First-principles data

A defect pair of a N atom occupying an O lattice site and a missing O atom in beta-Ga2O3 in C2/m, monoclinic (first O site 4-coordinate by Ga, mean 2.01 Å, second O site 4-coordinate by Ga, mean 2.01 Å, spin-only moments 1 μB (charge +2) and 0 μB (charge +1), charge +2 in a higher-lying local minimum) was studied in HSE06 (remark: the host also self-traps holes; such energies were too low in their lab check), where its vertical photoionization energy for hole emission from charge state +2 equals 2.63 eV.

An Y atom occupying a Ti lattice site in rutile TiO2 in P42/mnm, tetragonal (total magnetic moment 1 μB for q = 0 and 0 μB for q = -1) was studied in DD-r²SCAN (remark: depends on the cell's size; the host also self-traps holes; such values missed their lab check), where its vertical photoionization energy for hole emission from charge state 0 equals 1.73 eV.

A La atom occupying a Zr lattice site in monoclinic ZrO2 (total magnetic moment 1 μB for q = 0 and 0 μB for q = -1) was studied in DD-r²SCAN (remark: the same atoms are lower as another defect; the host also self-traps holes; such values missed their lab check), where its vertical photoionization energy for hole emission from charge state 0 equals 2.76 eV.

Within r2SCAN, S on O's site next to interstitial Li in alpha-quartz SiO2 in P3221 (net spin 0 μB at charge +1 and 1 μB at charge 0) (remark: a lower electronic state was found; one charge is never the lowest (negative U); the pair isn't bound at some charges; such energies were too low in their lab check) is found to have a vertical electron photoionization energy of the defect in charge state 0 of 5.22 eV and a vertical emission energy for radiative capture of a hole by the defect in charge state 0 of 1.39 eV.